Computed values

LaI$_{3}$ in P6$_{3}$/m; GGA-PBEsol; modulus of rigidity (Hill average): 13.01 GPa; Young's modulus E in the Hill approximation: 33.25 GPa; single-crystal elastic constant C11: 35.09 GPa; single-crystal elastic constant C12: 12.64 GPa; single-crystal elastic constant C13: 24.28 GPa